compound	space group	system	method	remark	result
BaCaMg4P4	Cmme	-	r2SCAN meta-GGA	-	electron effective mass 0.31 mₑ
Ti5Co2	C2/c	+2% uniaxial strain along [010]	HSE12s	-	theoretical band-gap energy 0.00 eV
P2O3	Cmc21	-	DD-PBE0	-	theoretical E$_g$ (direct) 6.831 eV
AgSi$_2$Zr	P4/nmm	-	PET-OMat-S (machine-learned potential)	-	cell volume per atom 17.1 A^3/atom
Tl2Cu2STe	Amm2	-	PET-OMAD-S (machine-learned potential)	-	lowest optical phonon frequency at Γ (imaginary shown as negative) -44.74 1/cm
CuPdSn6	R-3	on the lattice of CuAuSn6	r2SCAN meta-GGA	-	bulk modulus B 58 GPa
InAl3N3As	Cm	-	WC	-	enthalpy of formation -0.73 eV atom⁻¹
GaGePt$_6$	I$\bar{4}$2m	-	PBEsol+SOC	-	mean density of states in a window of roughly ±0.2 eV centred on E$_F$ 0.579 states/eV per atom
Fe$_3$Ta$_2$Zr	P4/mmm	alternating spin-up and spin-down (110) planes	DFT (PBEsol)	-	cell volume per atom 14.4 A^3/atom
As$_2$HgSn	Cm	-	PET-MAD-S 1.6 (machine-learned potential)	-	cell volume per atom 28.8 A^3/atom
rhombohedral barium titanate	-	-	rigid-ion Morse (force field)	-	total energy with respect to the Amm2 structure 0.00 meV per atom
CaZn	Cmcm	+2.4% shear strain between [100] and [010]	r2SCAN meta-GGA	-	average nearest-neighbor distance 2.844 angstrom; shortest Ca nearest-neighbour distance 3.088 angstrom; maximum first-shell Ca–neighbour separation r$_{max}$ 3.294 angstrom
NO$_2$ (nitrogen dioxide)	P$\bar{1}$	at p = 6 GPa	AK13	-	theoretical E$_g$ (direct) 2.703 eV
FeGaZn	Pmmm	-	DFT-LDA	-	theoretical band-gap energy 0.00 eV
FeTa$_7$	Im$\bar{3}$m	-	DFT (PBEsol)	-	lowest optical phonon frequency at Γ (imaginary shown as negative) 72.45 1/cm
In2AlP2As	Cm	-	N12-SX	-	theoretical band-gap energy 1.88 eV
CuSn2O3	P4mm	on the lattice of CdSn2O3	rev-vdW-DF2	-	mean density of states in a window of roughly ±0.4 eV centred on E$_F$ 0.378 states/eV per atom
SrMnHgGa2	P4/mmm	-	DFT (PBEsol)	-	cell volume per atom 21.8 A^3/atom
Ag$_2$BiLaO$_2$Se$_2$	P4mm	-	DFT (PBEsol)	doubtful	orientationally averaged effective hole mass (harmonic average) 1.032 mₑ
N$_8$Sc$_7$Y	R$\bar{3}$m	-	r2SCAN meta-GGA	-	theoretical band-gap energy 0.32 eV
Co$_3$Ni	R$\bar{3}$m	-1.5% isotropic strain within the (0001) plane	AM05	-	cell volume per atom 10.1 A^3/atom
NaO$_6$Ra$_2$Re	Fm$\bar{3}$m	-	r2SCAN meta-GGA	-	enthalpy of formation -2.48 eV atom⁻¹
U$_3$O$_8$ (triuranium octoxide)	Cmmm	+0.75% isotropic strain within the (010) plane	r2SCAN meta-GGA	-	total magnetic moment per atom 0.18 μB/atom
ScAlCl$_{6}$ (scandium aluminum chloride)	-	nanosheet, +3% biaxial strain in its plane	DFT-LDA	doubtful	orientationally averaged effective hole mass (harmonic average) 2.367 mₑ